Computed values

Calculations on Sc2C [P-3m1] with r²SCAN+rVV10 yield a Wad on Cu(111) (r²SCAN+rVV10) of 3.22 J/m^2, a Cu(111) interface energy σ_int from r2SCAN+rVV10 of -0.26 J/m^2 and a ratio of work of adhesion to work of cohesion for the interface with Cu(111) (DFT, r2SCAN+rVV10) of 0.866.

With r²SCAN+rVV10, we obtain for ε-dititanium nitride a Wad on Cu(111) (r²SCAN+rVV10) of 2.88 J/m^2, a Cu(111) interface energy σ_int from r2SCAN+rVV10 of 2.27 J/m^2 and a ratio of work of adhesion to work of cohesion for the interface with Cu(111) (DFT, r2SCAN+rVV10) of 0.77.

Calculations on Ti2Ni2Si3 [Cmcm] (partner: Cu(111), face: (0 1 0)) with r²SCAN+rVV10 yield a Wad on Cu(111) (r²SCAN+rVV10) of 3.09 J/m^2.

Calculations on BaNi2Si2 [Cmcm] with r²SCAN+rVV10 yield a Wad on Cu(111) (r²SCAN+rVV10) of 1.03 J/m^2, a Cu(111) interface energy σ_int from r2SCAN+rVV10 of 1.85 J/m^2 and a ratio of work of adhesion to work of cohesion for the interface with Cu(111) (DFT, r2SCAN+rVV10) of 0.28.

With r²SCAN+rVV10, we obtain for Co7NiSi16 [Fm-3m] a Wad on Cu(111) (r²SCAN+rVV10) of 3.15 J/m^2 and a ratio of work of adhesion to work of cohesion for the interface with Cu(111) (DFT, r2SCAN+rVV10) of 0.85.

Calculations on L12 trinickel silicide with r²SCAN+rVV10 yield a Wad on Cu(111) (r²SCAN+rVV10) of 3.98 J/m^2.

With r²SCAN+rVV10, we obtain for La3Ga8 [Immm] a Wad on Cu(111) (r²SCAN+rVV10) of 2.53 J/m^2, a Cu(111) interface energy σ_int from r2SCAN+rVV10 of 0.65 J/m^2 and a ratio of work of adhesion to work of cohesion for the interface with Cu(111) (DFT, r2SCAN+rVV10) of 0.68.

With r²SCAN+rVV10, we obtain for Zr2Ni2Si3 [Cmcm] a Wad on Cu(111) (r²SCAN+rVV10) of 2.87 J/m^2, a Cu(111) interface energy σ_int from r2SCAN+rVV10 of 0.68 J/m^2 and a ratio of work of adhesion to work of cohesion for the interface with Cu(111) (DFT, r2SCAN+rVV10) of 0.77.

Calculations on D88 Zr5Si3 with r²SCAN+rVV10 yield a Wad on Cu(111) (r²SCAN+rVV10) of 3.36 J/m^2.

With r²SCAN+rVV10, we obtain for Ni7PtSi8 [P-1] a Wad on Cu(111) (r²SCAN+rVV10) of 3.25 J/m^2, a Cu(111) interface energy σ_int from r2SCAN+rVV10 of 0.76 J/m^2 and a ratio of work of adhesion to work of cohesion for the interface with Cu(111) (DFT, r2SCAN+rVV10) of 0.872.

Calculations on La2Ni4ZnGe3 [P-4m2] with r²SCAN+rVV10 yield a Wad on Cu(111) (r²SCAN+rVV10) of 2.86 J/m^2.